Simulation summary

When a Zn atom (with a share of the trapped electrons; neighbours O at 1.97, 1.99 and 2.07 Å; nearest metal Zn at 2.51 Å; 1.59 Å from the defect) at an O vacancy (charge 0; the missing O was bonded to 4 Zn; nearest metals Zn at 1.6 Å, Zn at 1.8 Å, Zn at 1.8 Å, Zn at 2.2 Å and Zn at 2.7 Å) in a-InZnO (In:Zn = 1:5) is calculated with HSE06 ΔSCF on r2SCAN geometries (remark: not checked against measurements; a learned potential made the glass; it may ionize in a larger cell), the Zn 2p XPS binding energy shift vs. the mean over Zn atoms in the defect-free film is 0.03 eV.
When a single La atom inserted into an amorphous SiCN:H network with 21 at.% H (charge state +2, E_F at midgap, averaged over the lowest-energy site of each cell) is calculated with PBEsol on r2SCAN geometries (remark: not checked against measurements; the glass is a bond-switching model; the guest binds to a flaw of the glass in some cells; the glass settled further in some cells; charge or spin leaves the guest in some cells), the dissolution energy relative to bulk La is -1.92 eV and the solution energy relative to an isolated La atom is -6.66 eV.
When an O atom (bonded to 3 In and 1 Ga; 2.58 Å from the defect) at an O vacancy holding two H (charge +2; as one H on metal and a hydroxyl; the missing O was bonded to 2 In and 1 Ga; nearest metals Ga at 1.9 Å, In at 2.2 Å, In at 2.2 Å, In at 3.4 Å and In at 3.7 Å) in a-InGaO (In:Ga = 2:1) is calculated with HSE06 on r2SCAN geometries (remark: such values missed their lab check; a learned potential made the glass), the C_Q (e²qQ/h) of ¹⁷O is -2.29 MHz.
When a C atom (in a molecule with no bond to the surface; bonded to 3 H and N; one of 2 alike) of intact adsorbed Me2NNH2 on low-cristobalite SiO2 (101) facet terminated by single silanols at 4.9/nm² (adsorbed at an areal density of 0.61/nm²) is calculated with HSE06 ΔSCF on r2SCAN+rVV10 geometries (remark: its lab check passed, but had no case like this), the C 1s binding energy (referenced to the vacuum level of the adsorbate-free surface, calibrated to one measured line) is 291.94 eV.
When a vacant N site complexed with an O dopant on a N site in β-Si3N4 (at N sites with 3 Si neighbors (average 1.73 Å) and 3 Si neighbors (average 1.74 Å), spin moment 0 μB in the +2 charge state and 1 μB in the +1 charge state, with the +2 charge state in a metastable structure) is calculated with DD-r2SCAN (remark: one charge is never the lowest (negative U); the pair isn't bound at some charges; such values missed their lab check), the reorganization energy in charge state +2, from the optimized geometry of charge state +1 is 1.50 eV, the Huang-Rhys parameter for charge state +2, from the relaxed geometry of charge state +1 is 36, the effective harmonic phonon energy of the q = +2 potential energy curve in the +2/+1 configuration coordinate diagram is 38 meV, the reorganization energy in charge state +1, from the optimized geometry of charge state +2 is 1.87 eV, the Huang-Rhys parameter for charge state +1, from the relaxed geometry of charge state +2 is 40 and the effective harmonic phonon energy of the q = +1 potential energy curve in the +2/+1 configuration coordinate diagram is 43 meV.
When a Si atom (bonded to 2 Si at 2.31 to 2.34 Å and 1 Ge at 2.44 Å; 0.0 Å from the defect's centre; 0.7 Å into the Si0.5Ge0.5 from the interface) at a Si dangling bond (backed by two Si and one Ge, a centre of the Pb family) (charge -1; 0.7 Å into the Si0.5Ge0.5 from the interface) in a stack of SiO2/Si0.5Ge0.5(001) system with the in-plane lattice parameter fixed to that of Si is calculated with HSE06 ΔSCF (remark: atoms' shifts narrowly missed their lab check; one small model of the interface; the alloy is an ordered stand-in; the frozen core made Si's shifts 12% too large in test molecules), the Si 2p BE shift (reference: mean line position inside defect-free Si0.5Ge0.5) is -1.45 eV.
When a Zr atom (bonded to 4 N, and to N of the surface) of intact adsorbed Zr(NMe2)4 on Si(100)-(2×1) with one NH2 and one H coadsorbed on each dimer in a non-alternating arrangement along the row (adsorbed at an areal density of 0.85/nm²) is calculated with PBEsol ΔSCF on r2SCAN+rVV10 geometries (remark: not checked against measurements; less sure for a transition metal in a compound), the zirconium 3d5/2 core-level binding energy shift relative to Zr with 4 N neighbours in gaseous Zr(NMe2)4 is -1.00 eV.
When an O atom (of a hydroxyl; neighbours Ga at 2.03 Å (which has 5 O), Zn at 2.04 Å (4 O), In at 2.16 Å (6 O); H at 0.994 Å; 0.99 Å from the defect) at interstitial H (charge +1; as a hydroxyl; nearest metals Zn at 2.4 Å, Ga at 2.5 Å, In at 2.7 Å, Zn at 2.8 Å and Zn at 2.9 Å) in In-Ga-Zn oxide (amorphous, 1:2:1 metal atomic ratio) is calculated with r2SCAN ΔSCF (remark: a learned potential made the glass; without the cell's charged background, about 0.2 eV higher per unit of positive charge), the O 1s XPS binding energy shift vs. the mean over O atoms in the defect-free film is 1.75 eV.